Calculations on the (110) surface of Cs4KAu5 (P4/mmm) (8.8 Å film) with r2SCAN yield an electron affinity of 2.38 eV. With r²SCAN+rVV10, we obtain for a (110) slab of tetragonal La4AgAl (P4/mmm) (8.2 Å slab) a work function of 3.21 eV. Calculations on the neutral point defect Va(S) (next to 2 Nb and 1 Re) in orthorhombic NbReS2Te2 (Imm2) (36-atom supercell) with r2SCAN yield a mean outward shift of the defect site's first shell of neighbours of -0.078 Å and a largest shift of a host atom of 0.154 Å. Calculations on the neutral point defect Va(Cs) in tetragonal Cs2V5O13 (I4mm) (40-atom supercell) with r2SCAN yield a mean outward shift of the defect site's first shell of neighbours of 0.018 Å and a largest shift of a host atom of 0.075 Å. With HSE06, we obtain for MgZn3S2Se2 (Pmm2) a volume of 22.2 Å³/atom. With HSE06, we obtain for a (110) slab of tetragonal Ca4YIn5 (P4/mmm) (5.4 Å slab) a work function of 3.27 eV. Calculations on the neutral point defect Va(S) (site 2 of 2) in trigonal Hf3S4Te2 (P-3m1) (36-atom supercell, referenced to the pure elements) with r²SCAN+D3(BJ) yield a defect formation energy of 4.89 eV. With HSE06, we obtain for Nb2Ni (C2/m) a volume of 15.2 Å³/atom. With HSE06, we obtain for rhombohedral ZnSn2Bi (R3m) (remark: doubtful: it includes the strain energy of another functional's geometry) an energy of formation of 0.16 eV/atom. With PBEsol, we obtain for the point defect S(F) (6-fold site) in orthorhombic CsNa2F3 (Immm) (on 1 of 15 sublattice sites) a substitution energy of 5.41 eV. Calculations on a (101) slab of tetragonal V5S4 (I4/m) (8.8 Å slab) with r2SCAN yield a surface energy of 1.65 J/m2. Calculations on monoclinic Co3Ir3Cu2Al6 (Pm) with r2SCAN (remark: doubtful) yield an energy of mixing from Co3CuAl3 and Ir3CuAl3 in the R3m structure of -11.45 meV/atom. Calculations on a (100) slab of tetragonal SrAuCuGe2 (I-4m2) (6.5 Å slab) with HSE06 yield a work function of 3.88 eV. With PBEsol+U, we obtain for the point defect Cl(O) (10-fold site) in rhombohedral strontium uranate (on 1 of 16 sublattice sites) a net spin moment of the cell of 1 μB and a largest spin moment on one atom of 0.433 μB. With HSE06, we obtain for a neutral O interstitial in SrNbO3 (I4/mcm) (30-atom cell, from the pure elements) (remark: doubtful: it includes the strain energy of another functional's geometry) a defect formation energy of -2.57 eV. Calculations on rhombohedral Ba4HfRu3O12 (R-3m) with r2SCAN yield a volume of 14.0 Å³/atom. Calculations on the neutral point defect Va(Nb) (site 3 of 5) in tetragonal TiNb14Al (P4/mmm) (32-atom supercell) with HSE06 yield a density of states within about 0.4 eV of the Fermi level of 0.975 states/eV per atom. Calculations on the point defect As(Ir) in L12 VIr3 (on 1 of 24 sublattice sites) with r2SCAN yield a substitution energy of 1.62 eV. Calculations on tetragonal ZnAl2SiAs4 (I-42m) with rSCAN yield a volume of 22.2 Å³/atom. With PET-MAD-S 1.6 (machine-learned potential), we obtain for a (110) slab of monoclinic Y8IrZn2 (C2/m) (4.8 Å slab) a surface energy of 1.01 J/m2. Calculations on the neutral point defect Va(As) in hexagonal Hf4SnC2As (P-6m2) (32-atom supercell) with PBEsol (remark: doubtful: the average over energy may be far from the value at the Fermi level itself, and can even change the other way) yield a density of states within about 0.4 eV of the Fermi level of 0.337 states/eV per atom. With r2SCAN, we obtain for monoclinic TaNbS5 (C2) a volume of 22.3 Å³/atom. With PBEsol, we obtain for the neutral point defect Ge(Ir) in monoclinic Rh3IrGe4 (Pm) (32-atom supercell, referenced to the pure elements) a defect formation energy of 1.13 eV. With HSE06, we obtain for the point defect Ag(Pd) in hexagonal RaPdO3 (P6_3mc) (on 1 of 6 sublattice sites) (remark: doubtful: it includes the strain energy of another functional's geometry) a substitution energy of 3.55 eV. Calculations on a (11-20) slab of rhombohedral IrCu3 (R-3m) (7.8 Å slab) with vdW-DF3-opt2 (remark: doubtful: it includes the strain energy of another functional's geometry) yield a surface energy of 2.25 J/m2. With r2SCAN, we obtain for the neutral point defect Rh(Ir) in hexagonal Mg4IrRhSn2 (P-6m2) (32-atom supercell, referenced to the pure elements) a defect formation energy of -0.11 eV. Calculations on the neutral point defect Sn(i) in rhombohedral Sn3BiTe4 (R-3m) (32-atom supercell) with r2SCAN yield a largest shift of a host atom of 1.691 Å. Calculations on orthorhombic La3Rh2InGa2 (Amm2) with SevenNet-0 (machine-learned potential) yield a shear modulus (Hill average) of 12.17 GPa, a Young's modulus (Hill average) of 34.27 GPa, a highest zone-centre vibration of the computed cell of 147.5 cm⁻¹, an energy of mixing from La3Rh2In3 and La3Rh2Ga3 in the P-62m structure of -2.139 meV/atom, a Poisson's ratio (Hill average) of 0.408 and a longitudinal speed of sound in a polycrystal of 3.259 km/s. With HSE06, we obtain for the (11-20) surface of YScPd4Sn2 (R-3m) (4.6 Å film) (remark: doubtful: it includes the strain energy of another functional's geometry) a surface energy of 1.09 J/m2. With PBEsol, we obtain for the neutral point defect Mg(Zn) (site 2 of 7) in triclinic ordered Mg0.125Zn0.875S0.875Te0.125 (P1) (32-atom supercell, referenced to the pure elements) a defect formation energy of -1.03 eV. Calculations on Zn substituting for Ni (site 2 of 3) in Fe3Ni5 (Cmmm) (1 in 20) with PBEsol yield a substitution energy of 0.13 eV. With LDA, we obtain for the neutral point defect Ga(Ru) in rhombohedral Mg2RuGa3 (R-3m) (24-atom supercell, referenced to the pure elements) (remark: doubtful: it includes the strain energy of another functional's geometry) a defect formation energy of 1.79 eV.